First-principles data

monoclinic N2O11Sr2Ti6 [Cm] was studied in derived from HSE06, and from the study of doping limits (r²SCAN, against HSE06's band edges), where its separation of the n-type and p-type Fermi-level pinning energies equals -0.21 eV. Within derived from HSE06, and from the study of doping limits (r²SCAN, against HSE06's band edges), orthorhombic NS3Tb3 [Pnma] is found to have a separation of the n-type and p-type Fermi-level pinning energies of 1.95 eV. Within derived from HSE06, and from the study of doping limits (r²SCAN+rVV10, against HSE06's band edges), chalcopyrite zinc tin phosphide [I-42d] is found to have a separation of the n-type and p-type Fermi-level pinning energies of 1.47 eV. Within derived from HSE06, and from the study of doping limits (r²SCAN, against HSE06's band edges), tetragonal Al2SrTe4 [I422] is found to have a separation of the n-type and p-type Fermi-level pinning energies of 1.60 eV. Within derived from HSE06, and from the study of doping limits (r²SCAN, against HSE06's band edges), triclinic Cu2O4W [P-1] is found to have a separation of the n-type and p-type Fermi-level pinning energies of 1.22 eV. Within derived from HSE06, and from the study of doping limits (r²SCAN, against HSE06's band edges), tetragonal Cu2MgO4 [I41/a] is found to have a separation of the n-type and p-type Fermi-level pinning energies of 2.71 eV. Within derived from HSE06, and from the study of doping limits (r²SCAN, against HSE06's band edges), chalcopyrite As2BeSi [I-42d] is found to have a separation of the n-type and p-type Fermi-level pinning energies of 1.85 eV. pyrite-type CdS2 [Pa-3] was studied in derived from HSE06, and from the study of doping limits (r²SCAN+rVV10, against HSE06's band edges), where its separation of the n-type and p-type Fermi-level pinning energies equals 1.85 eV. Within derived from HSE06, and from the study of doping limits (r²SCAN, against HSE06's band edges), anhydrite (calcium sulfate) [Cmcm] is found to have a separation of the n-type and p-type Fermi-level pinning energies of 5.13 eV. cubic AlGa3Sb4 [P-43m] was studied in derived from HSE06, and from the study of doping limits (r²SCAN+rVV10, against HSE06's band edges), where its separation of the n-type and p-type Fermi-level pinning energies equals 1.88 eV. tetragonal BaIn2Te4 [I422] was studied in derived from HSE06, and from the study of doping limits (r²SCAN+rVV10, against HSE06's band edges), where its separation of the n-type and p-type Fermi-level pinning energies equals 1.50 eV. cubic perovskite barium stannate was studied in derived from HSE06, and from the study of doping limits (r²SCAN, against HSE06's band edges), where its separation of the n-type and p-type Fermi-level pinning energies equals 3.50 eV. Within derived from HSE06, and from the study of doping limits (r²SCAN+rVV10, against HSE06's band edges), Cu2ZnSiSeS3 [Pc] is found to have a separation of the n-type and p-type Fermi-level pinning energies of 0.72 eV. orthorhombic BaCuS3Sc [Cmcm] was studied in derived from HSE06, and from the study of doping limits (r²SCAN, against HSE06's band edges), where its separation of the n-type and p-type Fermi-level pinning energies equals 2.12 eV. Within derived from HSE06, and from the study of doping limits (r²SCAN+rVV10, against HSE06's band edges), defect chalcopyrite CdAl2Te4 [I-4] is found to have a separation of the n-type and p-type Fermi-level pinning energies of 1.57 eV. Within derived from HSE06, and from the study of doping limits (r²SCAN, against HSE06's band edges), tetragonal GeSi2Sn [I-42d] is found to have a separation of the n-type and p-type Fermi-level pinning energies of 2.73 eV.